Simulation summary

BaSr2MgCl8 in P2/m / r2SCAN+rVV10 / energy of formation: -2.7 eV per atom
Mn24Fe5 in Fmm2 / r2SCAN meta-GGA / energy of formation: 0.1 eV per atom
Ti12In3Al in P4/mmm / r2SCAN meta-GGA / energy of formation: -0.2 eV per atom
La3Mg3Pt2In in P-62m / r2SCAN meta-GGA / energy of formation: -0.8 eV per atom
RbNa2CeCl6 in R3 / r2SCAN+U / energy of formation: -2.4 eV per atom
Sc4AgIn2Ga in R-3m / r2SCAN meta-GGA / energy of formation: -0.5 eV per atom
Cs2UNpS4 in P2/m / r2SCAN+rVV10 / energy of formation: -1.8 eV per atom
Eu2AlTiO6 in P21/c / r2SCAN meta-GGA / energy of formation: -3.4 eV per atom
Ca2NiRhGa in Imm2 / r2SCAN meta-GGA / energy of formation: -0.5 eV per atom
Rb2KCaBr5 in Immm / r2SCAN+rVV10 / energy of formation: -2.0 eV per atom
AcGeMoO6 in P312 / r2SCAN+U / energy of formation: -2.5 eV per atom
CuPtCl6 in C2/m / r2SCAN+rVV10 / energy of formation: -0.7 eV per atom
Sr2PaNpS6 in P21/c / r2SCAN+rVV10 / energy of formation: -2.2 eV per atom
La4N2Se3 in Pnma / r2SCAN+rVV10 / energy of formation: -2.2 eV per atom
Tl2CdBr3F in Immm / r2SCAN+rVV10 / energy of formation: -1.3 eV per atom
U3HfSb5 in P63/mcm / r2SCAN+rVV10 / energy of formation: -0.7 eV per atom
HfFe4P12 in Im-3 / r2SCAN meta-GGA / energy of formation: -0.4 eV per atom
BaCaZn17 in R3m / r2SCAN meta-GGA / energy of formation: -0.2 eV per atom
Sr5PoSe4 in I4/m / r2SCAN+rVV10 / energy of formation: -2.2 eV per atom
Ti3InH in Pm-3m / r2SCAN meta-GGA / energy of formation: -0.3 eV per atom
Nb4Cr2Si5 in Ibam / r2SCAN meta-GGA / energy of formation: -0.5 eV per atom
GdSBr in P21/c / r2SCAN+rVV10 / energy of formation: -2.3 eV per atom
ScTiNi2Sn2 in R3m / r2SCAN meta-GGA / energy of formation: -0.6 eV per atom
YMoN3 in P21/m / r2SCAN meta-GGA / energy of formation: -1.1 eV per atom